Simulation summary

1. 2H-silver gallium oxide: HSE06 computed min. direct gap 3.42 eV [lab value: AgGaO2 (β, cristobalite structure, Pna21): band gap 2.18 eV]
2. ferrite (iron), (3 2 1) facet: r²SCAN+rVV10 vacuum work function 4.35 eV [lab value: Fe (Im-3m): work function 4.67 eV]
3. Ba₂Zn₃F₁₀ (space group C2/m, #12): G0W0@r²SCAN computed smallest direct gap from G₀W₀, neglecting the electron–hole interaction 8.93 eV
4. Ba₂SrY₂Cu₂PtO₁₀ (space group C2/m, #12), temperature: 300: Boltzmann equation in PET-OMat, on a structure that the potential relaxed and DFT didn't (remark: without scattering by spins) lattice thermal conductivity along the b axis at 300 K from the Boltzmann transport equation with a machine-learning potential 2.78 W/(m·K), lattice thermal conductivity along the c axis at 300 K (BTE, MLIP) 2.58 W/(m·K)
5. LuInO₃ (space group P6₃cm, #185): at 0 K, r²SCAN+rVV10 maximum rij^S 1.41 pm/V, largest n³r at constant strain 12.4 pm/V, maximum clamped electro-optic figure of merit n³r/ε (ε along the field) 1.04 pm/V
6. gamma-magnesium orthogermanate: AMSET without the carriers' screening of phonons (r²SCAN's bands fitted to HSE06's, with spin-orbit coupling) μn at 900 K from AMSET 14 cm2/V·s, maximum n-type power factor at 900 K (AMSET) 2.4 μW/(cm K²), AMSET-predicted Seebeck coefficient α at 900 K for 10¹⁹ cm⁻³ electron doping -279 μV/K, peak dimensionless figure of merit for electron carriers at 900 K with an assumed phonon thermal conductivity κph 0.18, AMSET electron mobility along the second-best axis at 900 K 14 cm2/V·s, electron POP scattering rate at 900 K (undoped crystal) 335.1 per ps
7. MgGa₂Te₄ (space group I4̄, #82): r²SCAN+rVV10 formation energy -0.57 eV per atom
8. Sr₂GeO₄ (strontium orthogermanate) (space group P3̄m1, #164), (101̄0) facet: r2SCAN surface energy 0.90 J/m2
9. chalcostibite-type copper antimony diselenide: r²SCAN+rVV10 cell volume per atom 23.5 Å3/atom
10. Cr₂GaC (chromium gallium carbide) (space group P6₃/mmc, #194): r²SCAN, Reuss's bound at 300 K Reuss bulk modulus KR at 300 K (r2SCAN) 136.2 GPa [lab value: bulk modulus 188 GPa (MAX phase)]
11. Cs₂SnTe₄ (space group Pnma, #62): r²SCAN+rVV10 highest principal lattice thermal conductivity (LTC) at 300 K from an r2SCAN phonon BTE calculation 0.47 W/(m·K)
12. Li₇W₅O₁₆ (space group P1, #1): r²SCAN+U+rVV10 cell volume per atom 10.3 Å3/atom
13. ZnIn₂SnP₄ (space group I4̄2m, #121): r²SCAN+rVV10 ρ_calc 4.67 g cm⁻³, ΔE vs. competing phases 7 meV/atom, cohesive energy 3.38 eV per atom
14. Ba₂La₂MgTi₃O₁₂ (space group P1, #1): r2SCAN ρ_calc 6.04 g cm⁻³, ΔE vs. competing phases 35 meV/atom, cohesive energy 6.53 eV per atom
15. Rh₄Cu (space group R3̄m, #166): r2SCAN formation energy 0.03 eV per atom
16. NaCu₄As₂ (space group R3̄m, #166): r²SCAN+rVV10 bulk elastic modulus 66 GPa